GFN1-xTB (tight binding) gives In3GaN4 (P3m1) (+1% biaxial strain in the (0001) plane) an energy relative to the unstrained cell of 1.407 meV/atom and a mean in-plane stress, positive in tension of 1.383 GPa.
PET-MAD-S 1.6 (machine-learned potential) gives tetragonal Hf<sub>3</sub>O<sub>8</sub>Zr (P-42m) (under uniaxial strain of +0.5% in the [001] direction) an energy relative to the unstrained cell of 0.280 meV/atom and a uniaxial stress, positive in tension of 1.534 GPa.
PET-OMAD-S (machine-learned potential) gives rutile MgF2 (P42/mnm) (+1.6% uniaxial strain along [110], other dimensions held) an energy relative to the unstrained cell of 1.733 meV/atom and a uniaxial stress, positive in tension of 3.063 GPa.
PET-MAD-S 1.6 (machine-learned potential) gives rhombohedral O<sub>3</sub>ScY (R3c) (under uniaxial strain of -0.75% in the [0001] direction) an energy relative to the unstrained cell of 0.343 meV/atom and a uniaxial stress, positive in tension of -1.167 GPa.